Simulation summary

Within DFT-r2SCAN, orthorhombic TlCaHfF7 (Cmcm) is found to have an electron occupation of the 2p subshell per fluorine atom of 5.6 and a centre of gravity of the occupied F 2p states with respect to the top of the valence band of -2.30 eV. hexagonal Ti2Co12P7 (P-6) was studied in DFT-r2SCAN, where its d ln M/d ln V equals 1.09 and its modulus of hydrostatic compression equals 231 GPa. Within DFT-r2SCAN, tetragonal Au7ZnIn2Sb2 (I4/mmm) is found to have a PDOS(E_F) of gold 5d orbitals per eV per atom of Au of 0.11, a PDOS(E_F) of zinc 3d orbitals per eV per atom of Zn of 0.003, a PDOS(E_F) of indium 5s orbitals per eV per atom of In of 0.072, a PDOS(E_F) of indium 5p orbitals per eV per atom of In of 0.49, a PDOS(E_F) of antimony 5s orbitals per eV per atom of Sb of 0.040 and a PDOS(E_F) of antimony 5p orbitals per eV per atom of Sb of 0.59. Within DFT-r2SCAN, Ba2B12H12 (Fm-3) is found to have a net magnetization of 0.072 T and a spin polarization at the Fermi level of 68 %. Within DFT-r2SCAN, Rh2As (Fm-3m) is found to have an elastic stiffness constant C11 of 381 GPa, an elastic stiffness constant C12 of 126 GPa and an elastic stiffness constant C44 of 57.7 GPa. Within DFT-r2SCAN, the 193Ir Mössbauer spectrum of orthorhombic Y2RhIrGa2 (Pmc2_1) is found to have a δ_IS (Ir, rel. to Ir metal) of 0.62 mm/s. Within r²SCAN+rVV10, orthorhombic Ba3TeSe2 (Immm) is found to have an electron occupation of the 4p subshell per selenium atom of 5.5 and a centre of gravity of the occupied Se 4p states with respect to the top of the valence band of -1.06 eV. triclinic Ag4Zn2In (P1) was studied in DFT-r2SCAN, where its bulk resistivity times mean free path along the axis where the product is largest equals 12.8 ×10⁻¹⁶ Ω m². Within r²SCAN+rVV10, triclinic C13H16N2O6 (P-1) is found to have a mean C Bader volume of 7.6 Å3, a mean H Bader volume of 6.3 Å3, a mean O Bader volume of 15.0 Å3 and a mean N Bader volume of 14.6 Å3. GdMgZn2 (Fm-3m) was studied in DFT-r2SCAN, where its electron occupation of the 5d subshell per gadolinium atom equals 3.4, its normalized first moment of the occupied Gd 5d projected density of states about E_F equals -2.10 eV, its electron occupation of the 4f subshell per gadolinium atom equals 7.0, its normalized first moment of the occupied Gd 4f projected density of states about E_F equals -5.45 eV, its electron occupation of the 3d subshell per zinc atom equals 9.9 and its normalized first moment of the occupied Zn 3d projected density of states about E_F equals -7.49 eV. trigonal KLiHfF6 (P-31c) was studied in r²SCAN + SOC, where its E_g (r2SCAN+SOC) equals 8.43 eV. tetragonal NiRh4Pd (P4/mmm) was studied in DFT-r2SCAN, where its EFG V_zz (Ni) equals -3.30 ×10²¹ V/m², its quadrupole asymmetry parameter for nickel equals 0.00, its abs(C_Q) for Ni equals 12.9 MHz, its highest nuclear quadrupole resonance frequency of nickel equals 6.47 MHz, its EFG V_zz (Pd) equals 2.08 ×10²¹ V/m² and its quadrupole asymmetry parameter for palladium equals 0.00.